{"formula": "fluorinated wurtzite ZnO(10-10) with 11.9 F/nm²", "case": "reaction Zn(Me2amd)* + F* → Zn vacancy + ZnF(Me2amd)(g) (Me2amd = N,N'-dimethylacetamidinate) at a top Zn atom (originally bonded to 4 F and 1 O), in-plane supercell area: 1.34 nm2", "xc": "RPBE//r2SCAN+rVV10", "remark": "not checked against measurements; the surface is metastable, as it has a lower form", "etch product desorption energy [eV]": 0.95}
{"formula": "unmodified (-111) face of monoclinic-phase ZrO₂", "case": "reaction Zr(HCOO)4* + 4 H* (on O) → Zr vacancy holding 4 H + Zr(HCOO)4(g) at a top Zr atom (originally bonded to 6 O), in-plane supercell area: 1.33 nm2", "xc": "HSE06-D3(BJ)//r2SCAN+rVV10", "remark": "not checked against measurements; a state may be metastable", "etch product desorption energy [eV]": 6.10}
{"formula": "adsorbate-free amorphous HfO₂", "case": "reaction Hf(acac)4* + 4 H* (on O) → Hf vacancy holding 4 H + Hf(acac)4(g) at a top Hf atom (originally bonded to 5 O), in-plane supercell area: 1.19 nm2", "xc": "HSE06-D3(BJ)//r2SCAN+rVV10", "remark": "not checked against measurements; a state may be metastable; crowded by its periodic images; one patch of a glass that a learned potential made", "etch product desorption energy [eV]": 3.11}
{"formula": "(100) HfF₄ surface", "case": "reaction HfI4* → Hf vacancy + HfI4(g) at a top Hf atom (originally bonded to 6 F), in-plane supercell area: 1.52 nm2", "xc": "RPBE//r2SCAN+rVV10", "remark": "not checked against measurements", "etch product desorption energy [eV]": -1.13}